Simulation summary

With HSE, we obtain for Ti2Pd2GaSb in #40 (at 5 GPa) a computed band gap Eg of 0.91 eV.